Relaxed structures from a DFT study of As on Si's site at the Si core of the Frank partial of vacancy type in SiC (P63mc)

They can include metastable forms and reference structures, such as a clean host or a free molecule. Learned potentials proposed many of the starting structures, and made any amorphous part.

The defect in the dipole's cell (AsC360Si359, net moment 1 μB), relaxed in r2SCAN:
720
Lattice="15.9459 -19.0004 0.0069 16.0182 19.0004 0.1043 0 0 12.3107" pbc="T T T"
Si 19.471 -8.435 0.047
C 14.194 -6.488 0.048
C 21.252 -8.995 0.051
Si 24.799 -8.042 0.065
C 19.479 -6.547 0.068
Si 15.979 -5.93 0.065
Si 21.231 -5.867 0.074
C 16.027 -4.06 0.099
C 21.243 -4.001 0.09
C 10.707 -3.708 0.065
Si 17.789 -3.437 0.103
Si 12.546 -3.336 0.099
Si 22.967 -3.312 0.082
C 26.506 -3.339 0.083
C 17.868 -1.566 0.136
Si 16.128 -0.934 0.15
Si 21.336 -0.906 0.136
C 8.988 2.865 0.118
C 19.492 3.419 0.138
Si 21.254 3.976 0.128
Si 16.032 4.056 0.143
C 10.689 5.606 0.114
Si 7.118 5.746 0.066
C 21.279 5.842 0.099
C 16.01 5.93 0.117
Si 12.458 6.375 0.115
Si 17.773 6.569 0.108
C 7.128 7.656 0.064
C 12.468 8.255 0.095
C 17.769 8.462 0.088
Si 10.661 8.681 0.086
Si 15.994 9.077 0.089
C 10.663 10.566 0.067
C 12.689 -1.511 0.18
Si 10.978 -0.87 0.231
C 16.118 0.93 0.177
C 21.262 0.915 0.236
Si 19.532 1.548 0.185
Si 14.385 1.55 0.198
C 14.292 3.41 0.156
Si 10.733 3.746 0.151
C 11.04 0.919 0.289
Si 9.221 1.024 0.395
Si 6.355 0.23 1.223
C 4.494 -0.357 1.348
C 7.997 -3.318 1.406
C 2.629 -2.902 1.448
Si 4.458 -2.306 1.42
Si 0.795 0.325 1.434
C 25.296 0.456 1.437
C 16.787 -16.753 1.475
C 18.62 -14.2 1.521
C 13.237 -14.037 1.507
Si 15.034 -13.488 1.517
Si 20.407 -13.518 1.548
C 15.043 -11.569 1.544
C 9.732 -11.1 1.521
Si 13.286 -10.822 1.538
C 7.945 -8.388 1.502
Si 11.513 -8.148 1.539
C 6.165 -5.675 1.477
Si 7.97 -5.225 1.462
Si 27.204 0.53 1.527
C 6.349 2.286 1.479
Si 2.667 2.878 1.472
C 20.402 -11.587 1.574
Si 18.608 -10.997 1.562
C 18.598 -9.096 1.58
C 13.266 -8.93 1.555
C 23.925 -8.745 1.602
Si 16.828 -8.457 1.576
Si 22.117 -8.306 1.596
C 16.842 -6.568 1.601
C 22.116 -6.437 1.608
C 11.518 -6.265 1.556
Si 18.606 -5.938 1.611
Si 13.337 -5.832 1.589
Si 23.862 -5.711 1.606
C 18.641 -4.065 1.636
C 13.395 -3.983 1.634
C 23.839 -3.89 1.604
Si 15.179 -3.418 1.643
Si 20.388 -3.404 1.639
Si 9.816 -3.011 1.607
Si 25.48 -2.962 1.621
C 29.113 -2.933 1.581
Si 24.224 -1.078 1.573
C 30.902 -0.306 1.554
C 27.375 2.52 1.578
Si 29.192 3.027 1.586
Si 8.038 3.308 1.631
Si 23.88 3.794 1.589
C 8.03 5.219 1.617
C 23.936 5.643 1.598
C 18.642 5.929 1.649
Si 25.756 6.001 1.61
Si 9.777 6.097 1.644
Si 20.419 6.501 1.637
C 9.797 7.983 1.627
Si 7.982 8.374 1.605
C 15.124 8.423 1.631
C 20.419 8.387 1.619
Si 23.995 8.72 1.611
Si 13.331 8.941 1.63
Si 18.658 9.074 1.623
C 13.32 10.843 1.609
C 18.643 10.974 1.606
Si 11.513 11.298 1.606
Si 22.203 11.413 1.602
Si 16.86 11.632 1.605
C 11.497 13.219 1.595
C 16.842 13.555 1.587
Si 13.222 14.089 1.588
Si 18.641 14.173 1.579
Si 14.98 16.757 1.566
C 15.274 -1.554 1.687
C 20.485 -1.546 1.669
Si 13.547 -0.915 1.716
Si 18.725 -0.935 1.678
C 13.564 0.927 1.747
C 18.688 0.927 1.719
Si 16.954 1.562 1.713
C 11.678 3.322 1.701
C 16.894 3.438 1.684
C 22.097 3.352 1.67
Si 13.409 3.99 1.69
Si 18.643 4.052 1.675
C 13.372 5.842 1.658
Si 15.127 6.536 1.652
C 9.948 -1.179 1.799
Si 11.825 1.507 1.802
Si 22.184 1.498 1.805
C 8.762 -0.069 2.044
C 7.281 -0.56 2.61
Si 7.18 -2.511 2.9
Si 3.568 0.306 2.921
Si 24.48 1.269 2.927
C 14.047 -16.692 3.016
Si 15.877 -16.098 3.02
Si 8.847 -7.85 3.041
C 8.832 -5.95 3.019
Si 5.313 -4.949 3.009
C 5.346 -3.004 2.969
C 1.722 -0.325 2.962
C 3.588 2.237 3.002
Si 5.405 2.908 3.027
C 15.916 -14.172 3.051
Si 17.714 -13.556 3.064
Si 12.384 -13.297 3.051
C 17.718 -11.637 3.094
C 12.386 -11.383 3.073
Si 15.943 -10.969 3.088
Si 21.264 -10.885 3.121
Si 10.638 -10.57 3.063
C 15.935 -9.074 3.108
C 21.252 -8.996 3.129
C 10.6 -8.678 3.072
Si 14.177 -8.366 3.101
Si 19.472 -8.435 3.125
Si 24.799 -8.04 3.143
C 14.194 -6.488 3.126
C 19.479 -6.547 3.146
C 24.8 -6.167 3.141
Si 15.979 -5.93 3.143
Si 10.66 -5.572 3.094
Si 26.521 -5.264 3.142
C 10.707 -3.708 3.143
Si 22.984 -3.312 3.146
C 26.494 -3.333 3.137
Si 28.164 -2.324 3.117
C 23.152 -1.42 3.127
C 28.078 -0.271 3.076
Si 29.969 0.356 3.094
C 24.706 3.095 3.11
Si 26.547 3.323 3.125
C 5.384 4.872 3.08
C 26.606 5.248 3.145
Si 7.118 5.746 3.143
Si 23.077 6.325 3.145
C 7.128 7.655 3.142
C 23.078 8.201 3.149
C 10.663 10.565 3.145
C 21.304 10.845 3.143
C 15.975 10.981 3.147
Si 14.177 11.552 3.145
Si 19.54 11.584 3.141
C 14.148 13.495 3.129
C 19.529 13.506 3.122
Si 15.932 14.188 3.123
C 15.906 16.117 3.105
Si 17.731 16.751 3.09
Si 21.233 -5.866 3.151
C 16.027 -4.06 3.176
C 21.249 -4.001 3.168
Si 17.789 -3.437 3.18
Si 12.546 -3.336 3.177
C 17.868 -1.566 3.213
Si 16.129 -0.934 3.227
Si 21.351 -0.906 3.212
C 8.988 2.865 3.195
C 14.292 3.41 3.233
C 19.492 3.42 3.216
Si 10.733 3.746 3.228
Si 21.253 3.98 3.206
Si 16.032 4.056 3.22
C 10.689 5.606 3.191
C 21.278 5.845 3.177
C 16.011 5.93 3.194
Si 12.458 6.375 3.193
Si 17.773 6.569 3.186
C 12.469 8.254 3.173
C 17.769 8.462 3.165
Si 10.661 8.681 3.164
Si 21.323 8.952 3.155
Si 15.994 9.077 3.166
C 12.688 -1.511 3.257
Si 10.978 -0.87 3.308
C 16.119 0.93 3.253
C 21.265 0.917 3.317
Si 19.535 1.548 3.264
Si 14.385 1.55 3.274
C 11.04 0.919 3.366
Si 9.221 1.024 3.473
Si 6.355 0.23 4.301
C 4.494 -0.357 4.425
Si 7.97 -5.225 4.54
C 7.997 -3.318 4.484
C 2.629 -2.902 4.526
Si 4.458 -2.306 4.498
Si 0.793 0.324 4.512
C 25.278 0.461 4.506
Si 2.666 2.878 4.55
C 16.786 -16.753 4.553
C 18.62 -14.2 4.599
C 13.237 -14.037 4.585
Si 15.033 -13.488 4.594
Si 20.407 -13.518 4.626
C 15.043 -11.57 4.621
C 9.732 -11.099 4.599
Si 18.608 -10.997 4.639
Si 13.286 -10.822 4.616
C 13.266 -8.93 4.633
C 7.945 -8.388 4.58
Si 11.513 -8.148 4.617
C 11.518 -6.265 4.634
C 6.165 -5.675 4.555
Si 24.224 -1.086 4.642
C 30.9 -0.306 4.632
Si 27.192 0.53 4.598
C 6.349 2.286 4.557
Si 14.976 16.757 4.642
C 20.402 -11.588 4.652
C 18.598 -9.096 4.658
C 23.925 -8.746 4.68
Si 16.828 -8.457 4.654
Si 22.117 -8.306 4.673
C 16.842 -6.568 4.678
C 22.117 -6.438 4.686
Si 18.607 -5.937 4.688
Si 13.337 -5.832 4.667
Si 23.863 -5.709 4.681
C 18.643 -4.065 4.713
C 13.395 -3.983 4.711
C 23.841 -3.89 4.681
Si 15.179 -3.418 4.721
Si 20.391 -3.403 4.712
Si 9.816 -3.011 4.685
Si 25.49 -2.966 4.677
C 29.111 -2.933 4.657
C 20.486 -1.545 4.744
C 27.372 2.52 4.655
Si 29.19 3.026 4.663
Si 8.038 3.308 4.708
C 22.095 3.355 4.749
Si 23.88 3.794 4.665
C 8.03 5.219 4.695
C 23.935 5.644 4.675
C 13.372 5.842 4.736
C 18.642 5.93 4.727
Si 25.756 6.001 4.687
Si 9.777 6.097 4.722
Si 15.127 6.536 4.73
Si 20.418 6.503 4.715
C 9.798 7.983 4.705
Si 7.983 8.374 4.683
C 15.124 8.423 4.709
C 20.419 8.388 4.697
Si 23.995 8.721 4.689
Si 13.331 8.941 4.707
Si 18.658 9.074 4.7
C 13.32 10.842 4.687
C 18.643 10.975 4.684
Si 11.512 11.3 4.682
Si 22.203 11.413 4.68
Si 16.86 11.632 4.683
C 11.496 13.217 4.672
C 16.842 13.555 4.665
Si 13.219 14.091 4.665
Si 18.64 14.173 4.656
C 15.273 -1.554 4.764
Si 13.547 -0.915 4.793
Si 18.726 -0.935 4.754
C 13.563 0.927 4.824
C 18.685 0.927 4.795
Si 16.952 1.562 4.789
C 11.678 3.322 4.779
C 16.894 3.439 4.761
Si 13.409 3.99 4.767
Si 18.642 4.053 4.753
C 9.948 -1.179 4.877
Si 11.825 1.507 4.879
Si 22.173 1.502 4.893
C 8.762 -0.069 5.121
C 7.282 -0.56 5.688
C 5.346 -3.004 6.047
Si 7.18 -2.511 5.978
C 1.722 -0.325 6.039
Si 3.568 0.305 5.998
Si 24.468 1.271 5.999
C 14.046 -16.692 6.093
Si 15.876 -16.098 6.097
C 15.916 -14.172 6.129
Si 17.714 -13.556 6.142
Si 12.384 -13.298 6.128
Si 10.637 -10.57 6.141
C 10.6 -8.678 6.15
Si 8.847 -7.851 6.119
C 8.832 -5.95 6.097
Si 5.313 -4.949 6.086
C 3.588 2.237 6.08
Si 5.405 2.908 6.105
C 17.718 -11.637 6.171
C 12.385 -11.384 6.15
Si 15.943 -10.97 6.166
Si 21.264 -10.885 6.199
C 15.935 -9.074 6.186
C 21.252 -8.996 6.207
Si 14.177 -8.366 6.178
Si 19.472 -8.435 6.203
Si 24.798 -8.04 6.22
C 14.194 -6.488 6.204
C 19.479 -6.547 6.224
C 24.799 -6.167 6.22
Si 15.979 -5.93 6.22
Si 21.232 -5.866 6.226
Si 10.66 -5.572 6.172
Si 26.52 -5.264 6.215
C 21.249 -4.001 6.244
C 10.707 -3.708 6.22
Si 22.983 -3.311 6.216
C 26.493 -3.334 6.212
Si 28.162 -2.323 6.19
C 23.149 -1.419 6.203
C 28.071 -0.27 6.152
Si 29.966 0.357 6.169
C 24.704 3.095 6.188
Si 26.545 3.322 6.201
C 5.384 4.872 6.157
C 26.605 5.247 6.223
Si 7.118 5.746 6.221
Si 23.077 6.324 6.223
C 7.128 7.655 6.22
C 23.078 8.201 6.227
C 17.769 8.463 6.243
Si 10.661 8.681 6.241
Si 21.323 8.952 6.233
Si 15.994 9.077 6.244
C 10.663 10.565 6.222
C 21.304 10.845 6.221
C 15.975 10.981 6.225
Si 14.177 11.552 6.222
Si 19.54 11.584 6.219
C 14.148 13.495 6.206
C 19.529 13.506 6.199
Si 15.932 14.188 6.2
C 15.905 16.117 6.182
Si 17.731 16.751 6.167
C 16.027 -4.06 6.254
Si 17.789 -3.437 6.256
Si 12.546 -3.336 6.254
C 17.867 -1.566 6.289
C 12.689 -1.511 6.335
Si 16.128 -0.934 6.303
Si 21.348 -0.906 6.285
C 16.117 0.93 6.33
Si 19.527 1.549 6.341
C 8.988 2.865 6.273
C 14.292 3.411 6.31
C 19.49 3.421 6.294
Si 10.733 3.746 6.306
Si 21.251 3.982 6.285
Si 16.031 4.056 6.298
C 10.689 5.606 6.269
C 21.278 5.846 6.256
C 16.01 5.93 6.272
Si 12.458 6.375 6.271
Si 17.773 6.569 6.263
C 12.468 8.254 6.25
Si 10.978 -0.87 6.386
C 11.04 0.919 6.444
C 21.253 0.917 6.397
Si 14.384 1.55 6.351
Si 9.221 1.024 6.551
Si 6.355 0.23 7.378
C 4.494 -0.357 7.503
C 16.786 -16.753 7.63
C 6.165 -5.675 7.633
Si 7.97 -5.225 7.618
C 7.998 -3.318 7.561
C 2.629 -2.902 7.604
Si 4.458 -2.306 7.575
Si 0.794 0.325 7.588
C 25.273 0.465 7.586
C 6.35 2.286 7.635
Si 2.666 2.878 7.627
C 18.62 -14.2 7.677
C 13.236 -14.038 7.662
Si 15.033 -13.488 7.672
Si 20.407 -13.518 7.703
C 15.043 -11.57 7.699
C 20.402 -11.587 7.729
C 9.732 -11.1 7.677
Si 18.608 -10.997 7.717
Si 13.286 -10.823 7.693
C 18.598 -9.096 7.735
C 13.266 -8.93 7.71
Si 16.828 -8.457 7.731
C 7.945 -8.388 7.658
Si 11.513 -8.148 7.695
C 11.518 -6.265 7.711
Si 13.337 -5.832 7.745
Si 25.479 -2.96 7.732
C 29.112 -2.933 7.732
Si 24.22 -1.076 7.712
C 30.9 -0.306 7.708
Si 27.19 0.532 7.674
C 27.372 2.52 7.733
Si 29.19 3.026 7.74
Si 23.879 3.792 7.743
C 11.497 13.219 7.748
C 16.842 13.555 7.742
Si 13.222 14.09 7.742
Si 18.641 14.173 7.734
Si 14.979 16.757 7.718
C 23.925 -8.745 7.757
Si 22.117 -8.306 7.75
C 16.842 -6.568 7.756
C 22.116 -6.437 7.764
Si 18.606 -5.938 7.765
Si 23.861 -5.709 7.756
C 18.64 -4.066 7.79
C 13.395 -3.983 7.789
C 23.837 -3.888 7.759
Si 15.179 -3.418 7.798
Si 20.386 -3.405 7.786
Si 9.816 -3.011 7.763
C 15.274 -1.554 7.842
C 20.48 -1.548 7.817
Si 18.721 -0.935 7.83
Si 8.038 3.307 7.786
C 16.892 3.439 7.839
C 22.093 3.354 7.826
Si 13.409 3.99 7.845
Si 18.641 4.054 7.83
C 8.03 5.219 7.772
C 23.935 5.642 7.753
C 13.372 5.842 7.814
C 18.641 5.93 7.805
Si 25.755 6 7.765
Si 9.777 6.097 7.8
Si 15.127 6.536 7.808
Si 20.418 6.502 7.793
C 9.797 7.983 7.783
Si 7.982 8.374 7.761
C 15.124 8.423 7.787
C 20.419 8.387 7.775
Si 23.995 8.72 7.767
Si 13.331 8.941 7.785
Si 18.658 9.074 7.778
C 13.32 10.843 7.764
C 18.643 10.975 7.762
Si 11.512 11.298 7.758
Si 22.203 11.413 7.758
Si 16.86 11.632 7.76
Si 13.547 -0.915 7.871
C 13.563 0.927 7.902
C 18.678 0.927 7.872
Si 16.948 1.562 7.866
C 11.678 3.322 7.856
C 9.948 -1.179 7.954
Si 11.825 1.507 7.957
Si 22.165 1.5 7.964
C 8.762 -0.069 8.199
C 7.282 -0.56 8.765
C 5.346 -3.004 9.124
Si 7.18 -2.511 9.056
C 1.722 -0.325 9.116
Si 3.569 0.306 9.076
Si 24.463 1.274 9.083
C 14.046 -16.691 9.17
Si 15.877 -16.097 9.175
C 15.916 -14.172 9.206
Si 17.714 -13.556 9.219
Si 12.384 -13.298 9.206
C 17.718 -11.637 9.249
C 12.385 -11.384 9.228
Si 15.942 -10.97 9.243
Si 10.637 -10.571 9.218
C 10.6 -8.678 9.227
Si 8.847 -7.851 9.197
C 8.832 -5.95 9.175
Si 10.66 -5.572 9.25
Si 5.314 -4.949 9.164
C 28.076 -0.27 9.229
Si 29.972 0.359 9.246
C 3.589 2.238 9.157
Si 5.405 2.908 9.182
C 5.384 4.872 9.235
Si 17.732 16.751 9.245
Si 21.264 -10.885 9.277
C 15.935 -9.074 9.263
C 21.252 -8.995 9.285
Si 14.177 -8.366 9.256
Si 19.471 -8.435 9.28
Si 24.799 -8.042 9.297
C 14.194 -6.488 9.281
C 19.479 -6.547 9.302
C 24.8 -6.165 9.296
Si 15.979 -5.93 9.298
Si 21.231 -5.867 9.303
Si 26.523 -5.282 9.292
C 16.027 -4.06 9.332
C 21.243 -4.001 9.323
C 10.707 -3.708 9.298
Si 17.788 -3.437 9.335
Si 12.547 -3.336 9.332
Si 22.966 -3.309 9.282
C 26.504 -3.339 9.265
Si 28.186 -2.31 9.265
C 23.141 -1.42 9.278
C 24.706 3.094 9.266
Si 26.546 3.321 9.279
C 26.605 5.246 9.301
C 10.689 5.606 9.347
Si 7.118 5.746 9.298
C 21.278 5.844 9.334
C 16.01 5.93 9.35
Si 23.077 6.323 9.301
Si 12.458 6.375 9.348
Si 17.772 6.569 9.341
C 7.128 7.656 9.297
C 23.078 8.2 9.305
C 12.468 8.255 9.328
C 17.769 8.463 9.321
Si 10.661 8.681 9.319
Si 21.323 8.952 9.311
Si 15.994 9.077 9.322
C 10.663 10.566 9.3
C 21.305 10.845 9.299
C 15.975 10.981 9.303
Si 14.177 11.552 9.3
Si 19.54 11.584 9.297
C 14.148 13.495 9.284
C 19.529 13.506 9.277
Si 15.932 14.188 9.278
C 15.906 16.117 9.259
C 17.867 -1.566 9.368
C 12.689 -1.511 9.413
Si 16.128 -0.934 9.382
Si 21.328 -0.906 9.358
C 16.117 0.93 9.409
Si 19.52 1.549 9.416
Si 14.384 1.55 9.43
C 8.988 2.865 9.351
C 14.291 3.41 9.388
C 19.489 3.42 9.372
Si 10.733 3.746 9.384
Si 21.251 3.978 9.362
Si 16.031 4.056 9.376
Si 10.978 -0.87 9.464
C 11.04 0.919 9.522
C 21.24 0.914 9.464
Si 9.221 1.024 9.628
Si 6.356 0.23 10.456
C 7.997 -3.318 10.639
C 4.494 -0.357 10.58
C 16.787 -16.752 10.708
C 13.236 -14.038 10.74
Si 15.033 -13.488 10.75
C 7.945 -8.388 10.736
C 6.165 -5.675 10.71
Si 7.97 -5.225 10.696
C 2.629 -2.902 10.681
Si 4.458 -2.306 10.653
Si 0.796 0.325 10.666
C 25.292 0.453 10.672
C 6.35 2.286 10.712
Si 2.667 2.878 10.705
C 18.62 -14.2 10.754
Si 20.407 -13.518 10.781
C 15.043 -11.57 10.777
C 20.402 -11.587 10.807
C 9.732 -11.101 10.754
Si 18.607 -10.997 10.795
Si 13.286 -10.823 10.771
C 18.598 -9.096 10.813
C 13.265 -8.93 10.788
C 23.925 -8.744 10.835
Si 16.828 -8.457 10.809
Si 22.117 -8.305 10.828
Si 11.513 -8.148 10.772
C 16.842 -6.568 10.834
C 22.118 -6.432 10.841
C 11.518 -6.265 10.789
Si 18.606 -5.937 10.843
Si 13.337 -5.832 10.822
Si 23.867 -5.721 10.836
C 23.81 -3.887 10.836
Si 9.816 -3.011 10.84
As 25.472 -2.878 10.832
C 29.112 -2.929 10.811
Si 24.096 -0.962 10.802
C 30.903 -0.305 10.786
Si 27.204 0.527 10.757
C 27.373 2.516 10.811
Si 29.192 3.026 10.819
Si 23.881 3.791 10.819
C 8.03 5.219 10.85
C 23.935 5.641 10.831
Si 25.755 5.999 10.842
Si 7.982 8.374 10.838
Si 23.995 8.72 10.845
C 13.32 10.843 10.842
C 18.643 10.975 10.839
Si 11.512 11.296 10.837
Si 22.203 11.413 10.836
Si 16.86 11.632 10.838
C 11.496 13.219 10.827
C 16.842 13.555 10.82
Si 13.223 14.09 10.82
Si 18.641 14.173 10.812
Si 14.982 16.759 10.797
C 18.64 -4.065 10.868
C 13.395 -3.983 10.867
Si 15.179 -3.418 10.876
Si 20.385 -3.403 10.868
C 15.274 -1.554 10.92
C 20.483 -1.546 10.9
Si 13.547 -0.915 10.949
Si 18.722 -0.934 10.91
Si 16.95 1.562 10.946
Si 8.038 3.307 10.864
C 11.678 3.322 10.934
C 22.099 3.344 10.901
C 16.893 3.439 10.917
Si 13.409 3.99 10.923
Si 18.642 4.053 10.908
C 13.372 5.842 10.891
C 18.641 5.93 10.883
Si 9.777 6.097 10.877
Si 15.127 6.536 10.886
Si 20.418 6.502 10.871
C 9.797 7.983 10.86
C 15.124 8.423 10.865
C 20.419 8.387 10.853
Si 13.331 8.941 10.863
Si 18.658 9.074 10.856
C 9.948 -1.179 11.032
C 13.564 0.927 10.98
C 18.682 0.927 10.952
Si 11.825 1.507 11.035
Si 22.168 1.485 11.023
C 8.762 -0.069 11.277
C 7.282 -0.56 11.843
Si 7.18 -2.511 12.133
C 14.047 -16.691 12.248
Si 5.314 -4.949 12.242
C 5.346 -3.004 12.202
C 1.723 -0.324 12.194
Si 3.569 0.306 12.154
Si 24.497 1.269 12.189
C 3.589 2.238 12.235
Si 15.878 -16.097 12.253
C 15.917 -14.172 12.284
Si 17.714 -13.556 12.297
Si 12.384 -13.298 12.283
C 17.718 -11.637 12.327
C 12.385 -11.384 12.306
Si 15.942 -10.97 12.321
Si 10.637 -10.571 12.296
C 15.935 -9.074 12.341
C 10.6 -8.678 12.305
Si 14.177 -8.366 12.334
Si 8.847 -7.851 12.274
C 8.832 -5.95 12.252
Si 10.66 -5.572 12.327
C 28.082 -0.271 12.31
Si 29.975 0.359 12.326
Si 5.405 2.908 12.26
C 24.705 3.095 12.342
C 5.384 4.872 12.313
C 15.906 16.117 12.338
Si 17.732 16.751 12.323
Si 21.264 -10.885 12.354
C 24.8 -6.165 12.374
Si 26.523 -5.283 12.375
Si 28.188 -2.31 12.353
C 23.146 -1.425 12.366
Si 26.549 3.322 12.357
C 26.605 5.246 12.378
Si 23.077 6.324 12.378
C 23.078 8.201 12.382
Si 21.323 8.952 12.388
C 21.305 10.845 12.377
C 15.975 10.981 12.381
Si 14.177 11.552 12.378
Si 19.54 11.584 12.375
C 14.148 13.495 12.361
C 19.529 13.506 12.355
Si 15.932 14.188 12.356
